Computed values

1. silicon disulfide (SiS2) in P2_1/c, No. 14: optB86b-vdW total magnetic moment per atom 0.00 μB per atom